First-principles data

| compound | space group | system | functional | remark | result |
|---|---|---|---|---|---|
| Nb2TaN3 | Pmn21, #31 | S(N) (next to 5 Nb and 1 Ta), 16.7% S | r²SCAN | - | density of states within about 0.4 eV of the Fermi level 0.188 states/eV per atom |
| PdNiGe2 | Pmn21 | (010) surface, 11.2 Å film | optB88-vdW | - | work function 4.59 eV |
| PbSnTe2 | P4/mmm | (110) surface, 9.7 Å film | GGA-PBE | doubtful | surface energy 0.12 J/m2 |
| WSiC2 | P3m1, #156 | - | GGA-PBE | - | elastic constant C13 121.4 GPa; elastic constant C33 472.1 GPa; elastic constant C44 74.09 GPa |